Q: What does BLYP give for the (1 0 0) Al₃PAs₂ surface [I4̄m2, #119] (7.9 Å thick layer)?
A: The electron affinity is 3.7 eV.

Task: estimate the HLE17 result for the (112̄0) surface plane of CsRbPtC₂ (cesium rubidium platinum carbide) [P3m1, #156] (5.5 Å thick layer).
Answer: electron affinity 0.8 eV

Q: What does SevenNet-l3i5 (machine-learned potential) give for Ta9Pd25Si2 [Cm] (close pair)?
A: The interaction energy of the pair (negative for attraction) is 0.164 eV.

Q: What does HSE06 give for a Sb atom occupying a Te lattice site (site 3 of 3) in SnGe₂Te₃ [P3m1, #156] (16.7% Sb-doped)?
A: The calculated gap between filled and empty levels is 0.000 eV.

Q: What does r2SCAN give for a neutral Y-on-Sb antisite in YPd₄Sb₂ (yttrium palladium antimonide) [P4₂/mnm, #136] (vs. pure elements, 28 atoms/cell)?
A: The defect formation energy is 0.5 eV.

Q: What does HSEsol give for the (110) surface of CrMnIrSi [F-43m] (4.1 Å film)?
A: The calculated band gap is 0.0 eV.

Task: estimate the r2SCAN result for the (0 1 0) In₅N₂As₂Sb surface [Cm, #8] (4.0 Å thick layer).
Answer: electron affinity 3.6 eV

Q: What does PBEsol+D3(BJ) give for a Si atom occupying a P lattice site in ZnAgPS₄ [I4̄, #82] (1/5 substitution) (remark: doubtful: it includes the strain energy of another functional's geometry)?
A: The substitution energy is -0.5 eV.

Q: What does rev-vdW-DF2 give for RuBiAs [P21/c]?
A: The density of states within about 0.4 eV of the Fermi level is 0.641 states/eV per atom.

Task: estimate the N12 result for a neutral vacant C site (site 4 of 5) in WNbSi₃C₅ [P3m1, #156] (40 atoms per supercell).
Answer: density of states within about 0.4 eV of the Fermi level 0.261 states/eV per atom

Q: What does r2SCAN give for the (1 1 0) surface plane of TaNbWSi₆ (tantalum niobium tungsten silicide) [Fmm2, #42] (8.0 Å thick layer)?
A: The mean distance to the nearest neighbour is 2.483 Å, the distance between the film's outermost nuclei is 7.572 Å and the shortest distance between two atoms is 2.318 Å.

Task: estimate the rVV10 result for a free-standing 2D crystal of PtHf₂S₃Se₃ [Cm, #8] (2-layer-thick film) (remark: doubtful).
Answer: ionization potential 5.8 eV

Task: estimate the rVV10 result for a neutral Mo-on-Ti antisite (site 1 of 2) in ordered TiW₀.₅Mo₀.₅S₄ [Pmm2, #25] (24 atoms per supercell).
Answer: density of states within about 0.4 eV of the Fermi level 0.548 states/eV per atom

Task: estimate the OFR2 result for RuCu₃Al₆ intermetallic [P3m1, #156].
Answer: density of states within about 0.4 eV of the Fermi level 0.220 states/eV per atom

Q: What does HISS give for Cr12SnSi3 [Fm-3]?
A: The density of states within about 0.4 eV of the Fermi level is 0.433 states/eV per atom and the energy of mixing from Cr3Si and Cr3Sn in the Pm-3n structure is 4.837 meV/atom.

Q: What does PBEsol give for Ir₅Rh₄ intermetallic [I4/mmm, #139]?
A: The bulk modulus is 348 GPa.